DFT-LDA predicts that Ga2AlAs3 (space group P3m1) has a hole mass (harmonic mean over directions) of 0.115 m_e.
r2SCAN+rVV10 predicts that ordered Ge0.5Si0.5O2 (space group C222_1) (remark: doubtful) has a hole mass (harmonic mean over directions) of 5.186 m_e.
DFT-LDA predicts that In2AlGaSSe3 (space group P3m1) (-0.8% uniaxial strain along [1-100]) has a hole mass (harmonic mean over directions) of 0.210 m_e.
PBE+D3(BJ) predicts that SnSiO4 (space group F222) (-3% biaxial strain in the (001) plane) (remark: doubtful) has a hole mass (harmonic mean over directions) of 2.042 m_e.
DFT (PBEsol) predicts that Ga6AlSb7 (space group Imm2) (at 1.5 GPa) has a hole mass (harmonic mean over directions) of 0.059 m_e.
DFT (PBE) gives BiSbSe3 (space group Cc) (+1% biaxial strain in the (100) plane) a hole mass (harmonic mean over directions) of 0.716 m_e, an energy relative to the unstrained cell of 0.648 meV/atom and a mean in-plane stress, positive in tension of 0.352 GPa.
rev-vdW-DF2 gives Al3B5N8 (space group Pmm2) (at 3 GPa) (remark: doubtful) a hole mass (harmonic mean over directions) of 1.229 m_e.
DFT (PBE) predicts that alpha-PbO2-type MgH2 (+2% biaxial strain in the (001) plane) has a hole mass (harmonic mean over directions) of 0.989 m_e, an energy relative to the unstrained cell of 2.192 meV/atom and a mean in-plane stress, positive in tension of 1.861 GPa.
r2SCAN+D3(BJ)-ATM gives Zr3S2Se4 (space group C2/m) a hole mass (harmonic mean over directions) of 0.614 m_e.
vdW-DF-cx predicts that Cd4Se3Te (space group Cm) (remark: doubtful: the gap is so narrow that the bands may be inverted) has a hole mass (harmonic mean over directions) of 0.107 m_e.
r2SCAN meta-GGA predicts that Nb2SnO6 (space group P-3m1) (at 6 GPa) has a hole mass (harmonic mean over directions) of 1.428 m_e.
DFT-LDA gives Ge5SiP6 (space group Cm) (+2.4% uniaxial strain along [100], other dimensions held) (remark: doubtful: the gap is so narrow that the bands may be inverted) a hole mass (harmonic mean over directions) of 0.290 m_e.
PBE+D3 gives thortveitite-type In2Si2O7 (remark: doubtful) a hole mass (harmonic mean over directions) of 2.124 m_e.
DFT-LDA gives Mg4HfSiO8 (space group F-43m) a hole mass (harmonic mean over directions) of 2.469 m_e, a shear modulus (Hill average) of 77.77 GPa, a Young's modulus (Hill average) of 202.0 GPa, an elastic constant C11 of 259.4 GPa and an elastic constant C12 of 121.0 GPa.
DFT (PBEsol) predicts that ordered AlAs0.5P0.5 (space group P3m1) (on the lattice of Ga2AsP) has a hole mass (harmonic mean over directions) of 0.352 m_e.
PBE+D3(BJ) predicts that AlB7P8 (space group Imm2) has a hole mass (harmonic mean over directions) of 0.442 m_e.